compound, symmetry, system, theory, result
Hf2Ni3IrSi4, P-4m2, -, r2SCAN, 3p-projected electron count per Si site in the occupied bands 3.0; barycentre of the filled part of the Si 3p band referenced to the Fermi energy -4.70 eV
GaAg5Pd2, Pbam, -, r2SCAN, average Bader charge of Pd -0.31 e; average Bader charge of Ag 0.02 e; average Bader charge of Ga 0.51 e
Zn2Ni3La2, C2/m, -, r2SCAN, average Bader volume per La atom 24.1 Å3; average Bader volume per Ni atom 18.1 Å3; average Bader volume per Zn atom 18.2 Å3
Al2PtCoFe2Ti2, P-4m2, -, r2SCAN, heat of formation -0.60 eV atom⁻¹
Al3RuZr2, P63/mmc, -, r2SCAN, bare plasma frequency ωpl 2.97 eV; r.m.s. Fermi speed 3.19 ×10⁵ m/s; interconnect figure of merit ρλ 20.0 ×10⁻¹⁶ Ω m²; plasma frequency along the direction where it is lowest 2.17 eV; largest principal value of ωp 4.13 eV; electrical resistivity times electron mean free path (ρ·λ) for transport along the best axis 11.6 ×10⁻¹⁶ Ω m²
Co6YLa, R3m, -, HSE06, theoretical energy band gap 0.00 eV
UNaS3, P21/m, -, r2SCAN+rVV10, E_above_hull 132 meV atom⁻¹; crystal binding energy relative to isolated atoms 4.72 eV atom⁻¹; density 4.55 g cm⁻³; ΔEf with SOC -1.465 eV atom⁻¹
Ir2Hf2La, I4/mmm, 193Ir Mössbauer spectroscopy, r2SCAN, Ir IS vs. Ir metal 2.56 mm/s